Calculated properties

formula	symmetry	system	functional	remark	result	expt.
Pa3Sb4	I-43d	-	DFT (r2SCAN)	-	density of states N(E) averaged over approximately E_F ± 0.4 eV 2.265 states/eV per atom	-
InCu3O2	R-3m	-	DFT (PBEsol)	-	V/N 15.4 Å3/atom	-
FeCo2Ni	I-4m2	(100) surface, 5.2 Å film	PET-OMat-S (machine-learned potential)	-	surface formation energy 2.55 J m⁻²	-
Ta2Te2SeS	#156	-	DFT-LDA	-	density of states N(E) averaged over approximately E_F ± 0.4 eV 0.562 states/eV per atom	-
Lu3ScGa2Al2O12	R3	-	DFT (PBEsol)	doubtful: it includes the strain energy of another functional's geometry	formation energy per atom -3.11 eV/atom	-
beta-Ge3N4	-	(0001) facet, 7.7 Å film	DFT (PBE)	-	computed band gap E_g 0.87 eV	-
ordered GeS0.25Se0.75	-	iodine at the sulfur position (IS) in a sheet, 1 in 4	DFT (PBEsol)	doubtful	energy of substitution 1.04 eV	-
elpasolite Cs2KScCl6	-	(110) facet, 7.8 Å film	PET-OMat-S (machine-learned potential)	-	surface formation energy 0.15 J m⁻²	-
ordered In0.5Ga0.5Se	#187	-	PBE+D3(BJ)	-	a 3.901 Å; c-axis lattice parameter 16.23 Å	-
TaPO5	#129	-	PW91	-	computed band gap E_g 3.69 eV	-
face-centered cubic Ag	-	(111) facet, 21.5 Å film	DFT (PBE)	-	surface formation energy 0.75 J m⁻²	Ag (Fm-3m): mean surface energy = 1.086 J/m²
Al2CS	R3m	(11-20) surface, 10.4 Å film	HSE06@PBE	-	CBM depth below vacuum 3.52 eV	-
1T-HfS2	#164	-	optB86b-vdW	-	V/N 22.0 Å3/atom	-
alpha-Ti	P63/mmc	(0001) surface, 16.2 Å film	DFT (r2SCAN)	-	surface formation energy 2.20 J m⁻²	Ti (P63/mmc): mean surface energy = 1.7 J/m²
TaNb2N3	#187	-	DFT (PBE)	-	a 2.957 Å; c-axis lattice parameter 8.665 Å	-
B2 GdAg	#221	-	WC	-	density of states N(E) averaged over approximately E_F ± 0.4 eV 1.902 states/eV per atom; spin polarization near the Fermi level -46.33 %; maximum atom-resolved spin moment 6.996 Bohr magnetons	-
ordered Sn0.25Si0.25Ge0.5	#160	(11-20) facet, 4.1 Å film, hydrogen-capped	DFT (PBEsol)	-	surface energy γ relative to the bulk crystal and gas-phase H2 0.274 J m⁻²	-
L1₀-ordered AgAu	-	-	EAM (force field)	-	B_0 137 GPa	-
diamond-cubic Ge	#227	(111) facet, 13.1 Å film, hydrogen-capped	DFT-LDA	-	surface energy γ relative to the bulk crystal and gas-phase H2 0.171 J m⁻²	-
GaAlP2	P3m1	-	DFT-LDA	-	a 3.820 Å; c-axis lattice parameter 18.89 Å	-
MoP	#194	(10-10) facet, 5.5 Å film	DFT-LDA	-	avg. NN distance r_NN 2.384 Å; slab thickness d between the centres of the outermost atoms 4.649 Å; shortest interatomic distance 2.360 Å	-
MoTaSe2S2	#187	-	PBE+D3(BJ)	-	a 3.285 Å; c-axis lattice parameter 12.36 Å	-
Ni	Fm-3m	(111) surface, 4.1 Å film	LDA (VWN)	-	density of states N(E) averaged over approximately E_F ± 0.2 eV 2.102 states/eV per atom; spin polarization near the Fermi level -82.30 %; maximum atom-resolved spin moment 0.729 Bohr magnetons	-
MgGeN2	#156	gallium at the germanium position (GaGe), 1 in 9	DFT (r2SCAN)	-	total spin moment m_s of the cell 1 Bohr magnetons; maximum atom-resolved spin moment 0.271 Bohr magnetons	-